According to r²SCAN+rVV10, C11H16N3O8P (P-1) has a formation energy of -0.3 eV/atom.

According to r²SCAN+rVV10, K5O2I (Cmcm) has a mean Bader charge (K) of 0.77 e, a mean Bader charge (O) of -1.51 e and a mean Bader charge (I) of -0.84 e.

At the r2SCAN meta-GGA level, Sc4FeZn3 (P4/mmm) shows a formation energy of -0.3 eV/atom.

According to r²SCAN+rVV10, RuInI6 (C2) has a mean Bader charge (In) of 1.17 e, a mean Bader charge (Ru) of 0.54 e and a mean Bader charge (I) of -0.29 e.

According to r2SCAN meta-GGA, RuMn3Sc2 (C2/m) has a net magnetic moment of 0.4 μB/atom.

At the r²SCAN+U level, MnCoAc2O6 (Fm-3m) shows an electrons per atom (filled shells, Ac 5f) of 0.4, a band centre from the valence band top (filled shells, Ac 5f) of -3.10 eV, an electrons per atom (filled shells, O 2p) of 4.9 and a band centre from the valence band top (filled shells, O 2p) of -3.04 eV.

According to r2SCAN meta-GGA, GaSr2O3Cl (P4/nmm) has a quadrupole coupling size (Cl) of 0.552 MHz and a highest NQR line (Cl) of 0.276 MHz.

At the r2SCAN meta-GGA level, SnP4O12 (C2/c) shows a mean Bader basin volume (Sn) of 9.3 Å³, a mean Bader basin volume (P) of 2.8 Å³ and a mean Bader basin volume (O) of 15.0 Å³.